[r2SCAN+rVV10] InHf4S8 in R-3m, No. 166: imaginary part of the interband dielectric function at 0.5 eV = 2.8, imaginary part of the interband dielectric function at 0.75 eV = 0.48, imaginary part of the interband dielectric function at 1 eV = 0.50, imaginary part of the interband dielectric function at 1.25 eV = 0.77, imaginary part of the interband dielectric function at 1.5 eV = 1.1, imaginary part of the interband dielectric function at 2 eV = 2.0
[r2SCAN+rVV10] C11H15NO2 in P21, No. 4: valence-band hole effective mass at an angle of 3° to a = 6.7 m0, hole effective mass along the b axis = 23 m0
[HSE] HfNb3O6 in R-3: computed minimum direct energy gap = 2.23 eV, computed band gap with SOC = 2.00 eV, computed smallest direct gap including spin–orbit coupling (SOC) = 2.22 eV
[r²SCAN] Hf4GeC2As in P-6m2, No. 187: Hf 5d projected DOS at the Fermi level (states/eV per Hf atom) = 0.47, Ge 4s projected DOS at the Fermi level (states/eV per Ge atom) = 0.006, Ge 4p projected DOS at the Fermi level (states/eV per Ge atom) = 0.12, C 2p projected DOS at the Fermi level (states/eV per C atom) = 0.040, As 4s projected DOS at the Fermi level (states/eV per As atom) = 0.005, As 4p projected DOS at the Fermi level (states/eV per As atom) = 0.22
[r2SCAN+rVV10 shifted to the HSE06 gap] TlCaYCl6 in P-31c, No. 163: refractive index extrapolated to infinite wavelength = 1.75, electronic dielectric constant = 3.05, index of refraction n for 589 nm light = 1.78, double refraction at long wavelengths = 0.011, Δn at 589 nm = 0.011, Abbe number = 33
[r2SCAN+rVV10] Cu2TeBr6 in R-3, No. 148: shear elastic modulus = 9.2 GPa, Young's modulus = 23.9 GPa, transverse contraction ratio = 0.30, theoretical density = 4.89 g/cm³, bulk modulus (K) = 18.5 GPa, universal anisotropic index = 1.1
[r2SCAN+rVV10] RbAcSiS4 in P21/m, No. 11: nearest-neighbour Si–S distance = 2.10 Å, nearest-neighbour Ac–S distance = 2.98 Å, nearest-neighbour Rb–S distance = 3.42 Å
[r2SCAN+rVV10] RbKBeI4 in P21/m, No. 11: V/N = 38.8 A^3/atom